| Formula | Symmetry | Theory | Remark | Result |
|---|---|---|---|---|
| Ba<sub>2</sub>HgP<sub>2</sub> (barium mercury phosphide) | I4/mmm | BLYP | - | hole effective mass m<sub>h</sub>* harmonically averaged over directions 0.452 m_0; elastic tensor component C<sub>11</sub> 54.21 GPa; elastic tensor component C<sub>12</sub> 19.10 GPa; elastic tensor component C<sub>13</sub> 7.63 GPa; elastic tensor component C<sub>33</sub> 66.91 GPa |
| Li<sub>2</sub>LaGaO<sub>4</sub> (lithium lanthanum gallium oxide) | I-42m | PBEsol | - | hole effective mass m<sub>h</sub>* harmonically averaged over directions 1.741 m_0; G<sub>H</sub> 49.91 GPa; Young's modulus E in the Hill approximation 131.0 GPa; elastic tensor component C<sub>11</sub> 236.9 GPa; elastic tensor component C<sub>12</sub> 78.15 GPa |
| Sr<sub>3</sub>S<sub>2</sub>Te | P-3m1 | TASK | - | hole effective mass m<sub>h</sub>* harmonically averaged over directions 0.652 m_0 |
| CsAuS<sub>2</sub> (cesium gold sulfide) | P4/mbm | PBEsol | - | hole effective mass m<sub>h</sub>* harmonically averaged over directions 1.037 m_0; G<sub>H</sub> 12.91 GPa; Young's modulus E in the Hill approximation 33.23 GPa; elastic tensor component C<sub>11</sub> 33.10 GPa; elastic tensor component C<sub>12</sub> 14.94 GPa |
| Zn<sub>3</sub>Be<sub>3</sub>Se<sub>5</sub>Te | P3m1 | TASK | - | hole effective mass m<sub>h</sub>* harmonically averaged over directions 0.393 m_0 |
| K2SCl4 | I4/mmm | WC | doubtful | hole effective mass m<sub>h</sub>* harmonically averaged over directions 5.710 m_0 |
| Na<sub>2</sub>CdSnTe<sub>4</sub> (sodium cadmium tin telluride) | I-4 | r2SCAN+rVV10 | - | hole effective mass m<sub>h</sub>* harmonically averaged over directions 0.442 m_0 |
| RbNaSe | P4/nmm | PBEsol | - | hole effective mass m<sub>h</sub>* harmonically averaged over directions 1.119 m_0; G<sub>H</sub> 11.21 GPa; Young's modulus E in the Hill approximation 28.57 GPa; elastic tensor component C<sub>11</sub> 39.55 GPa; elastic tensor component C<sub>12</sub> 6.96 GPa |
| MgBeZn<sub>2</sub>S<sub>4</sub> (magnesium beryllium zinc sulfide) | P3m1 | PBEsol+U | - | hole effective mass m<sub>h</sub>* harmonically averaged over directions 0.603 m_0 |
| LiYS<sub>2</sub> (lithium yttrium sulfide) | P3m1 | v2-sregTM | - | hole effective mass m<sub>h</sub>* harmonically averaged over directions 0.634 m_0 |
| CsRbLi<sub>2</sub>S<sub>2</sub> (cesium rubidium lithium sulfide) | P4mm | r2SCAN+D3(BJ) | - | hole effective mass m<sub>h</sub>* harmonically averaged over directions 1.160 m_0 |
| MgZn<sub>4</sub>Se<sub>5</sub> (magnesium zinc selenide) | I-4 | PBEsol | - | hole effective mass m<sub>h</sub>* harmonically averaged over directions 0.268 m_0; G<sub>H</sub> 24.78 GPa; Young's modulus E in the Hill approximation 65.47 GPa; elastic tensor component C<sub>11</sub> 87.96 GPa; elastic tensor component C<sub>12</sub> 43.93 GPa |
| CsLiMnTe<sub>2</sub> (cesium lithium manganese telluride) | I-4m2 | PBEsol | not the ground state | hole effective mass m<sub>h</sub>* harmonically averaged over directions 0.459 m_0; G<sub>H</sub> 13.30 GPa; Young's modulus E in the Hill approximation 33.05 GPa; elastic tensor component C<sub>11</sub> 44.85 GPa; elastic tensor component C<sub>12</sub> 9.96 GPa; elastic tensor component C<sub>13</sub> 13.82 GPa |
| RbNa2TeF | P4/mmm | PBEsol | - | hole effective mass m<sub>h</sub>* harmonically averaged over directions 0.647 m_0; G<sub>H</sub> 14.10 GPa; Young's modulus E in the Hill approximation 35.78 GPa; elastic tensor component C<sub>11</sub> 41.21 GPa; elastic tensor component C<sub>12</sub> 27.26 GPa |
| Y<sub>5</sub>GaN<sub>6</sub> (yttrium gallium nitride) | P2/m | r2SCAN | - | hole effective mass m<sub>h</sub>* harmonically averaged over directions 0.417 m_0 |
| Ca<sub>2</sub>MgTe<sub>3</sub> (calcium magnesium telluride) | Cc | vdW-DF-cx | doubtful | hole effective mass m<sub>h</sub>* harmonically averaged over directions 4.828 m_0 |
| Zn<sub>4</sub>Cd<sub>2</sub>Te<sub>5</sub>Se | Cm | r2SCAN | - | hole effective mass m<sub>h</sub>* harmonically averaged over directions 0.265 m_0; frequency of the highest optical mode at Γ in the computed cell 189.3 cm^-1; excess enthalpy over a mechanical mixture of Cm Cd<sub>6</sub>Te<sub>5</sub>Se and Cm Zn<sub>6</sub>Te<sub>5</sub>Se 12.26 meV/atom |
| Sc<sub>2</sub>InAlN<sub>4</sub> (scandium indium aluminum nitride) | Cm | mBEEF | - | hole effective mass m<sub>h</sub>* harmonically averaged over directions 0.566 m_0 |
| SrS<sub>3</sub> (strontium sulfide) | P-42<sub>1</sub>m | GLLB-SC | - | hole effective mass m<sub>h</sub>* harmonically averaged over directions 1.856 m_0 |
| Li<sub>2</sub>Pb<sub>2</sub>S<sub>3</sub> (lithium lead sulfide) | C2/m | rVV10 | - | hole effective mass m<sub>h</sub>* harmonically averaged over directions 0.688 m_0 |
| KMgBN<sub>2</sub> | I-4m2 | PBEsol | doubtful | hole effective mass m<sub>h</sub>* harmonically averaged over directions 3.219 m_0 |
| CaCdSi<sub>2</sub>N<sub>4</sub> | I-4 | PBEsol | - | hole effective mass m<sub>h</sub>* harmonically averaged over directions 1.302 m_0; G<sub>H</sub> 73.21 GPa; Young's modulus E in the Hill approximation 190.6 GPa; elastic tensor component C<sub>11</sub> 310.5 GPa; elastic tensor component C<sub>12</sub> 93.50 GPa |
| KLaSeTe | R3m | PBEsol | - | hole effective mass m<sub>h</sub>* harmonically averaged over directions 0.547 m_0; G<sub>H</sub> 17.76 GPa; Young's modulus E in the Hill approximation 44.59 GPa; elastic tensor component C<sub>11</sub> 60.68 GPa; elastic tensor component C<sub>12</sub> 18.36 GPa |
| SrVAsO<sub>6</sub> | P312 | HSE06 | doubtful | hole effective mass m<sub>h</sub>* harmonically averaged over directions 6.797 m_0 |
| CsIrS₂ | #166 | r2SCAN | - | hole effective mass m<sub>h</sub>* harmonically averaged over directions 0.796 m_0 |
| MgHgS2 | R-3m | HLE17 | - | hole effective mass m<sub>h</sub>* harmonically averaged over directions 1.205 m_0 |
| LaH<sub>2</sub>I | R-3m | r2SCAN | - | hole effective mass m<sub>h</sub>* harmonically averaged over directions 1.432 m_0 |
| GaIn<sub>4</sub>P<sub>2</sub>As<sub>3</sub> | Imm2 | r2SCAN | - | hole effective mass m<sub>h</sub>* harmonically averaged over directions 0.092 m_0 |
| CsLaTe<sub>2</sub>O<sub>8</sub> | P-3m1 | PBEsol | doubtful | hole effective mass m<sub>h</sub>* harmonically averaged over directions 2.550 m_0 |
| LaBiO<sub>4</sub> (lanthanum bismuth oxide) | C2/c | r2SCAN+D4 | doubtful | hole effective mass m<sub>h</sub>* harmonically averaged over directions 2.300 m_0 |
| CaH4O2BrCl | Imm2 | PBEsol | - | hole effective mass m<sub>h</sub>* harmonically averaged over directions 1.704 m_0 |
| BaAu<sub>2</sub>SiSe<sub>4</sub> | I222 | PBEsol | - | hole effective mass m<sub>h</sub>* harmonically averaged over directions 0.321 m_0; G<sub>H</sub> 9.65 GPa; Young's modulus E in the Hill approximation 26.40 GPa; Poisson's ratio (Voigt–Reuss–Hill average) 0.368; longitudinal sound velocity v<sub>l</sub> (polycrystalline) 2.588 km/s; S-wave velocity of the polycrystalline material 1.183 km/s |